tetragonal LaCu₆Si₂ (space group P4/mmm) by DFT-r2SCAN -> E_f -0.29 eV atom⁻¹
orthorhombic SrMgPt (space group Pnma) by DFT-r2SCAN -> E_f -0.80 eV atom⁻¹
orthorhombic Sr₂HfS₄ (space group Pbam) by DFT-r2SCAN -> E_f -2.18 eV atom⁻¹
tetragonal Cu₂ZnSiTe₄ (space group I-42m) by HSE06+D3 -> E_f -0.23 eV atom⁻¹
monoclinic Sr₈Mn₃N₈ (space group C2/m) by r2SCAN+U -> E_f -0.70 eV atom⁻¹
SrAlGe (space group P-6m2) by r2SCAN+rVV10 -> E_f -0.57 eV atom⁻¹
orthorhombic Ca₂₅Mg₇O₃₂ (space group Fmmm) by r2SCAN0 -> E_f -3.09 eV atom⁻¹
tetragonal LiMg₆GaO₈ (space group P4/mmm) by DFT-r2SCAN -> E_f -2.74 eV atom⁻¹
NiAsS3 (space group C2/m) by r2SCAN+rVV10 -> E_f -0.21 eV atom⁻¹
orthorhombic LuCoC₂ (space group Amm2) by DFT-r2SCAN -> E_f -0.37 eV atom⁻¹
La2Al2Ge3 (space group C2/m) by r2SCAN+rVV10 -> E_f -0.69 eV atom⁻¹
orthorhombic KGaSb₄ (space group Pnma) by DFT-HSE06 -> E_f -0.30 eV atom⁻¹
tetragonal LiSc₄O₅ (space group I4/m) by DFT-r2SCAN -> E_f -3.18 eV atom⁻¹
monoclinic AlTaO₄ (space group P2/c) by DFT-r2SCAN -> E_f -3.20 eV atom⁻¹
triclinic Ca₁₆MnSi₇O₃₂ (space group P1) by DFT-r2SCAN -> E_f -3.23 eV atom⁻¹
orthorhombic Zn₃TeSe₂ (space group Imm2) by r2SCAN+rVV10 -> E_f -0.71 eV atom⁻¹
hexagonal Sr₃(BO₃)P (space group P6₃/mmc) by DFT-r2SCAN -> E_f -2.57 eV atom⁻¹
tetragonal Hf₂MoHg (space group P4/mmm) by DFT-r2SCAN -> E_f -0.18 eV atom⁻¹
monoclinic ZrNbO₄ (space group C2/m) by DFT-r2SCAN -> E_f -3.16 eV atom⁻¹
monoclinic La₁₆OsO₁₆Se₃S₈ (space group Cm) by DFT-r2SCAN -> E_f -3.04 eV atom⁻¹
monoclinic Sr₃Ac₂Sn₄ (space group P2₁/c) by r2SCAN+rVV10 -> E_f -0.87 eV atom⁻¹
KNa2CuO2 (space group I4/mmm) by DFT-r2SCAN -> E_f -1.23 eV atom⁻¹
orthorhombic TiV₂N (space group C222₁) by DFT-r2SCAN -> E_f -0.90 eV atom⁻¹
Ru2VIn (space group P4/mmm) by DFT-r2SCAN -> E_f -0.28 eV atom⁻¹